Simulation summary

Q: What does r²SCAN give for dissolved Au in MoSi2 [I4/mmm] (rich limits set by the pure elements or spontaneous vacancies, ignoring other compounds) (remark: this method missed its lab check; may not be converged with the cell's size; this route is in doubt)?
A: The Q (V_Mo mechanism, equilibrium, Mo-rich, from the most stable site) is 11.91 eV, the equilibrium activation energy for diffusion by the Si vacancy mechanism, relative to its most stable site (Mo-rich limit) is 2.66 eV, the equilibrium activation energy for diffusion by the Mo vacancy mechanism, relative to its most stable site (Si-rich limit) is 8.39 eV and the Q (V_Si mechanism, equilibrium, Si-rich, from the most stable site) is 3.36 eV.

Task: estimate the optB86b-vdW on r²SCAN geometries result for solute Mn atoms in Mo₂N [I4₁/amd] (rich limits from the elemental reference phases or the onset of spontaneous vacancy formation, neglecting secondary compound phases) (remark: the same calculation in r2SCAN missed its lab check; the host's order may not be its lowest; the perfect host can distort, which makes this less sure; may not be converged with the cell's size; this route is in doubt).
Answer: Q (V_Mo mechanism, equilibrium, Mo-rich, from the most stable site) 2.93 eV and equilibrium activation energy for diffusion by the Mo vacancy mechanism, relative to its most stable site (N-rich limit) 2.67 eV

Q: What does RPBE on r²SCAN geometries give for dissolved Ti in MoN [Pnma] (rich limits set by the pure elements or spontaneous vacancies, ignoring other compounds) (remark: the same calculation in r2SCAN missed its lab check; the perfect host can distort, which makes this less sure; this route is in doubt)?
A: The Q (V_Mo mechanism, equilibrium, Mo-rich, from the most stable site) is 3.13 eV and the equilibrium activation energy for diffusion by the Mo vacancy mechanism, relative to its most stable site (N-rich limit) is 2.69 eV.